- Hf on In's site with added H near the interface of amorphous HfO2 on amorphous In2O3, 3.0 Å into the amorphous In2O3 from interface 1: HISS (remark: one site in one model; a metastable level in HSE06; the glass itself may hold the carrier; the same calculation in HSE06 missed its lab check) transition level above valence band of amorphous In2O3 (+3/+2) 0.36 eV